First-principles data

[WC] beta-LiAg (Pm-3m, no. 221) (remark: doubtful): mean Fermi velocity ⟨vF⟩ = 8.942 10⁵ m/s